Hf2AsP (space group P63/mmc), neutral As vacancy, 32-atom cell / rVV10 / electronic density of states near the Fermi level (within about 0.4 eV) 0.338 states/eV per atom
hexagonal Ni2W (space group P6/mmm, #191), neutral C_i, Ni-rich limit, 36-atom supercell / PET-OMat-S (machine-learned potential) / E_f 0.84 eV